GaAl2N2As (P1), neutral Al-on-As antisite (site 2 of 2), 24-atom cell / optB88-vdW / density of states within about 0.4 eV of the Fermi level 0.116 states/eV per atom
orthorhombic S3SnSr (Cmcm, #63) / r²SCAN / lattice constant a 3.822 Å / lattice constant b 12.69 Å / lattice constant c 9.531 Å
Zr2AlSi2 (C2/c), (010) surface, 5.2 Å film / rMS-RPBEl (remark: doubtful: the k-mesh, or the interpolation on it, may be too coarse) / work function 3.7 eV
tetragonal HfNb2Si2Zr (I4mm, #107) / vdW-DF-cx / density of states within about 0.4 eV of the Fermi level 0.497 states/eV per atom
rhombohedral Au4InMgSc2(11-20) surface (R-3m, #166), 11.7 Å film / r²SCAN / mean distance to the nearest neighbour 2.816 Å / distance between the film's outermost nuclei 9.678 Å / shortest distance between two atoms 2.760 Å
orthorhombic N4Ta2TiZr (Pmm2, #25), under -1% of biaxial strain in the (001) plane (on the ordered crystal's own axes) / TPSS / density of states within about 0.4 eV of the Fermi level 0.356 states/eV per atom
trigonal ordered Hf0.2Ti0.8Te2 (P-3m1, #164), Te-site S (site 5 of 5), 1 in 30 / r²SCAN+D3(BJ) / lattice constant a 3.812 Å / lattice constant c 32.77 Å / mean distance from the doped site to its 3 nearest neighbours 2.418 Å / change in volume per atom -0.799 %
tetragonal CsHgNaTe2 (I-4m2, #119), neutral antisite Te on the Hg sublattice, 45-atom cell, from the pure elements / HSE06 (remark: doubtful: it includes the strain energy of another functional's geometry) / formation energy 1.2 eV
Ru5Rh2Al7 (P2/m), Si substituting for Al (site 3 of 4), 1 in 14 / LDA / density of states within about 0.4 eV of the Fermi level 0.565 states/eV per atom
monoclinic MnS4Sc2 (C2/m, #12), Mn-site Fe, 1 in 4 / HSE06 / substitution energy 0.8 eV
orthorhombic Au2PRbSe4 (I222, #23) / HSE06 / theoretical smallest direct gap 2.282 eV
trigonal BNi2Sc (P3_212, #153) / optB88-vdW / theoretical gap between filled and empty levels 0.000 eV
W2MoGe3Si3 (I4mm), (110) surface, 4.6 Å film / PBEsol / work function 4.6 eV
tetragonal CaCs2I4 (I4/mmm, #139) / HSE06 / theoretical band gap 4.8 eV
orthorhombic CuGa6Pd5(010) surface (Cmmm, #65), 6.5 Å film / r²SCAN+D3(BJ) / work function 4.8 eV
Co7Ni (Fm-3m) / PBEsol / formation energy 0.0 eV per atom
orthorhombic LaO6SrTi2 (Pmn2_1, #31), O-site C (site 3 of 4), 1 in 24 / PBEsol / substitution energy 6.0 eV
tetragonal HfMgPdZr(110) surface (P4mm, #99), 11.5 Å film / PET-OMAD-S (machine-learned potential) / surface energy 1.5 J/m²
tetragonal Mg6O8VZn (P4/mmm, #123), neutral O vacancy (next to 5 Mg and 1 V), 32-atom cell / HSEsol / theoretical widest gap near the Fermi level 2.096 eV / theoretical gap between filled and empty levels 2.096 eV / net spin moment of the cell 6 μB / largest spin moment on one atom 2.368 μB
tetragonal CoPTa4 (P4/mcc, #124) / BEEF-vdW / density of states within about 0.4 eV of the Fermi level 0.765 states/eV per atom
orthorhombic Hg3SSe2(100) surface (Cmc2_1, #36), 12.8 Å film / PBEsol / ionization potential 5.4 eV
monoclinic AlLaZn(110) surface (C2/m, #12), 15.8 Å film / PBEsol / surface energy 1.4 J/m²
monoclinic GaPSbSr2(010) surface (P2_1/m, #11), 8.8 Å film / LDA (remark: doubtful: it includes the strain energy of another functional's geometry) / surface energy 0.7 J/m²
trigonal BaGa2MgZn2 (P-3m1, #164), Zn-site Al, 1 in 18 / HSE06 / density of states within about 0.4 eV of the Fermi level 0.385 states/eV per atom
orthorhombic PtRh2V (Ama2, #40) / PBEsol / elastic Debye temperature 429.6 K
tetragonal CuNb6Ni(100) surface (I4/mmm, #139), 6.9 Å film / r²SCAN+rVV10 / theoretical band gap 0.0 eV
trigonal Ag2KRbTe2 (P-3m1, #164), Ag-site Mn, 1 in 8 / r²SCAN+rVV10 (remark: doubtful: the moment doesn't fit the electron count, so bands are partly filled on this k-mesh) / theoretical widest gap near the Fermi level 0.778 eV / theoretical gap between filled and empty levels 0.000 eV
Ag2In2SSe3 (C2), Cd substituting for In, 1 in 8 / r²SCAN / lattice constant a 13.23 Å / lattice constant b 6.086 Å / lattice constant c 6.015 Å / mean distance from the doped site to its 4 nearest neighbours 2.614 Å / change in volume per atom -0.270 %
rhombohedral BeS3Te2Zn4 (R3m, #160) / PET-OMat-S (machine-learned potential) / volume 23 Å³ per atom
cubic LuO6Ra2Sb (Fm-3m, #225), neutral Lu interstitial, 30-atom cell / HSE06 / theoretical widest gap near the Fermi level 2.919 eV / theoretical gap between filled and empty levels 0.000 eV / largest spin moment on one atom 0.089 μB
hexagonal Hg2Yb (P6/mmm, #191), Yb-site Ta, 1 in 12 / vdW-DF2 (remark: doubtful) / density of states within about 0.4 eV of the Fermi level 0.607 states/eV per atom
monoclinic Al2S2Se (C2/m, #12), nanosheet, 4 layers / HISS / electron affinity 3.4 eV